Within r2SCAN, oxygen vacancy with incorporated hydrogen near the interface between amorphous Al2O3 and the amorphous SiO2 beneath it (distance from interface 1 into the amorphous SiO2: 0.5 Å) (remark: one site in one model; the passivant doesn't stay bonded at the defect; includes a wider rearrangement of the stack; an unsure charge correction; its depth differs with its charge; the same calculation in HSE06 missed its lab check) is found to have a thermodynamic transition level ε(+3/+1) relative to the valence band maximum of amorphous Al2O3 of 1.04 eV.